Calculated properties

compound	symmetry	system	functional	result
Br2ClSb	Pnma, #62	-	r²SCAN+rVV10	average volume per atom 31.8 Å^3/atom
AuHgI3	Cc, #9	spin polarization neglected	r²SCAN+rVV10	ρ 6.80 g/cc; cohesive energy Ec 1.95 eV/atom